Compound  Case  Theory  net Bader charge of the adsorbate [e]  ΔΦ<sub>ads</sub> [eV]  Harmonic ν<sub>max</sub> of the adsorbate [1/cm]
HCOO adsorbed on Ru(0001) precovered with 1.3 cod per nm²  1.59 nm² cell, cod: 1,5-cyclooctadiene  rev-vdW-DF2  -0.65  -0.10  2917